Simulation summary

[DD-r2SCAN] monoclinic HfO2, fluorine at an interstitial site, M_tot = 1 μ_B at q = 0, M_tot = 0 μ_B at q = -1, metastable state at q = 0 (remark: such barriers missed their lab check, and real ones can be far lower): ΔEb for electron capture, q = 0 (classical, from potential energy curves along the configuration coordinate) = 1.42 eV, electron capture barrier from Marcus theory (initial charge state 0) = 1.67 eV